Simulation summary

## amorphous InGaZnO4, Zn atom (bonded to 4 O; 3.74 Å from the defect) at an O vacancy holding one H (charge -1; as H on metal; the missing O was bonded to 1 Ga and 2 Zn; nearest metals Zn at 1.9 Å, Ga at 2.0 Å, Zn at 2.1 Å, Ga at 2.6 Å and Zn at 2.9 Å)
HSE06 on r2SCAN geometries results
remark: such values missed their lab check; a learned potential made the glass; metals trap two of the electrons, and in HSE06 such forms are almost never as stable as charge +1; includes a lasting rearrangement of the glass
nuclear quadrupole coupling constant C_Q of ⁶⁷Zn: 23.2 MHz